{"compound": "rhombohedral CuInPd2Sc4", "space_group": "R-3m, no. 166", "method": "MACE-MPA-0 (machine-learned potential)", "C44 [GPa]": 24.24, "polycrystalline Poisson's ratio ν (Hill average)": 0.321, "longitudinal sound velocity vl (polycrystalline) [km/s]": 4.381, "S-wave velocity of the polycrystalline material [km/s]": 2.248, "θD from elastic constants [K]": 280.2}
{"compound": "hexagonal Cu6La2Sr", "space_group": "P6/mmm, no. 191", "method": "PET-OMAD-S (machine-learned potential)", "remark": "doubtful: it relaxed to a cell whose proportions differ from the given one's by over 8%", "C44 [GPa]": 18.03, "polycrystalline Poisson's ratio ν (Hill average)": 0.364, "longitudinal sound velocity vl (polycrystalline) [km/s]": 3.473, "S-wave velocity of the polycrystalline material [km/s]": 1.604, "θD from elastic constants [K]": 198.5}
{"compound": "InSn3", "space_group": "I4/mmm", "method": "DFT-PBEsol", "C44 [GPa]": 17.44}
{"compound": "tetragonal HgSe2Zn", "space_group": "I-42d, no. 122", "method": "PET-OMat-S (machine-learned potential)", "C44 [GPa]": 28.13, "polycrystalline Poisson's ratio ν (Hill average)": 0.318, "longitudinal sound velocity vl (polycrystalline) [km/s]": 3.383, "S-wave velocity of the polycrystalline material [km/s]": 1.748, "θD from elastic constants [K]": 194.4}
{"compound": "Mg4ZnSe5", "space_group": "R3m", "method": "PET-OMat-S (machine-learned potential)", "C44 [GPa]": 13.91, "polycrystalline Poisson's ratio ν (Hill average)": 0.338, "longitudinal sound velocity vl (polycrystalline) [km/s]": 4.399, "S-wave velocity of the polycrystalline material [km/s]": 2.177, "θD from elastic constants [K]": 244.7}
{"compound": "tetragonal MgRb2SnTe4", "space_group": "I-42m, no. 121", "method": "SevenNet-l3i5 (machine-learned potential)", "C44 [GPa]": 3.05, "largest normal-mode wavenumber at the simulation cell's Brillouin-zone center [cm^-1]": 208.9, "polycrystalline Poisson's ratio ν (Hill average)": 0.350, "longitudinal sound velocity vl (polycrystalline) [km/s]": 2.244, "S-wave velocity of the polycrystalline material [km/s]": 1.078, "θD from elastic constants [K]": 107.4}
{"compound": "Sr4CaCdN2Bi2", "space_group": "P4/mmm", "method": "SevenNet-l3i5 (machine-learned potential)", "C44 [GPa]": 27.41, "polycrystalline Poisson's ratio ν (Hill average)": 0.269, "longitudinal sound velocity vl (polycrystalline) [km/s]": 3.673, "S-wave velocity of the polycrystalline material [km/s]": 2.065, "θD from elastic constants [K]": 227.8}
{"compound": "trigonal C2Ga2TaTi3", "space_group": "P3m1, no. 156", "method": "PET-OMat-S (machine-learned potential)", "C44 [GPa]": 107.2, "polycrystalline Poisson's ratio ν (Hill average)": 0.217, "longitudinal sound velocity vl (polycrystalline) [km/s]": 6.179, "S-wave velocity of the polycrystalline material [km/s]": 3.716, "θD from elastic constants [K]": 508.0}
{"compound": "Ru3Ni", "space_group": "P-6m2", "method": "SevenNet-0 (machine-learned potential)", "C44 [GPa]": 45.11, "polycrystalline Poisson's ratio ν (Hill average)": 0.413, "longitudinal sound velocity vl (polycrystalline) [km/s]": 5.582, "S-wave velocity of the polycrystalline material [km/s]": 2.148, "θD from elastic constants [K]": 309.4}
{"compound": "rhombohedral InPd4Sc2Zn", "space_group": "R-3m, no. 166", "method": "PET-OMAD-S (machine-learned potential)", "C44 [GPa]": 22.23, "polycrystalline Poisson's ratio ν (Hill average)": 0.400, "longitudinal sound velocity vl (polycrystalline) [km/s]": 4.296, "S-wave velocity of the polycrystalline material [km/s]": 1.755, "θD from elastic constants [K]": 233.6}
{"compound": "rhombohedral NiPtRu2", "space_group": "R3m, no. 160", "method": "SevenNet-0 (machine-learned potential)", "C44 [GPa]": 33.49, "polycrystalline Poisson's ratio ν (Hill average)": 0.419, "longitudinal sound velocity vl (polycrystalline) [km/s]": 5.060, "S-wave velocity of the polycrystalline material [km/s]": 1.885, "θD from elastic constants [K]": 267.8}
{"compound": "RaZnPF", "space_group": "P4/nmm", "method": "PET-MAD-S 1.6 (machine-learned potential)", "C44 [GPa]": 26.27, "polycrystalline Poisson's ratio ν (Hill average)": 0.323}